IrCo6Ni5 [Cmmm], Pd replacing Co (next to 4 Co, 2 Ir and 6 Ni), 1 in 18 by DFT-PBEsol → DOS within ~0.4 eV of EF 1.218 states/eV per atom, spin polarisation in the vicinity of the Fermi level -49.60 %, total magnetization of the cell 39.88 Bohr magnetons, max. atomic spin moment ms 1.728 Bohr magnetons
Ti2Sn(001) slab [I4/mmm], 4.5 Å film by DFT-r2SCAN → DOS within ~0.2 eV of EF 1.566 states/eV per atom
Ca2HgBr6 [C2/m], neutral Br vacancy (next to 1 Ca and 2 Hg), 27-atom cell, from the pure elements by rVV10 → energy of formation 2.43 eV
La2Cu3Al(10-10) slab [P63/mmc], 9.6 Å film by r2SCAN+SOC (remark: doubtful: it includes the strain energy of another functional's geometry) → surface energy σ 0.99 J/m²